Computed values

When Al2CaS4 (space group #97) is calculated with SG4, the static dielectric constant κ is 12. We ran DFT-PBEsol on Hf2N2Se (space group #194) and found that its static dielectric constant κ is 21.